monoclinic ordered Hf0.5Zr0.5O2 (P21/c, No. 14) by r²SCAN -> ΔE (vs. I41/amd phase) -20.38 meV atom⁻¹
tetragonal SiO2 (silica) (I41/amd, No. 141), optimized from the anatase prototype by non-SCC DFTB (tight binding) -> ΔE (vs. I41/amd phase) 303.9 meV atom⁻¹
cubic SnCe (Pm-3m, No. 221) by BLYP (remark: doubtful: it includes the strain energy of another functional's geometry) -> ΔE (vs. I41/amd phase) 20.23 meV atom⁻¹
cubic CuCr2S4 (copper thiochromite) (Fd-3m, No. 227), starting from the Fd-3m phase by SCAN (remark: doubtful: it includes the strain energy of another functional's geometry) -> ΔE (vs. I41/amd phase) -0.020 meV atom⁻¹